Computed values

Ge on Si's site at the intrinsic stacking fault on (111) in SiC (F-43m) (charge 0, relative to its site in the bulk) was studied in HSE06 on r²SCAN geometries (VASP) (remark: not checked against measurements), where its site energy at 0.3 Å from the fault center toward the cation face (hexagonal stacking) equals -0.007 eV and its site energy E_site in hexagonal (ABA) stacking at a distance of 2.2 Å from the central plane of the fault in the anion-face direction equals -0.017 eV.

Within DD-PBE0 on HSE06 geometries, a pair made of a F dopant on an O site and an interstitial F atom (F(O)–F(i)) in quartz (SiO2) (#154) (charge -1, spin 1/2, about C1 symmetry, nucleus: Si with 3 O at 1.63 to 1.65 Å, with the most spin) (remark: this charge is never the stable one) is found to have a Voronoi spin population of the atom of 0.581 electrons.